GaGeMoO6 in P42nm | r2SCAN+U | magnetization M: 0.00 μB per atom
BaBiTeO6 in P312, #149 | r2SCAN | magnetization M: 0.10 μB per atom